First-principles data

formula & case & method & remark & energy of the +1/-1 transition level relative to the valence-band edge of GaN [eV] \\
\hline
H_i near the Al2O3/GaN(0001) interface & depth 2.0 Å in amorphous Al2O3 from interface 2 (N-polar (000-1) GaN/a-Al2O3), q = +1: bonded to 1 O, q = -1: bonded to 2 Al & HISS & one site in one model; its depth differs with its charge; the same calculation in HSE06 missed its lab check & 3.04 \\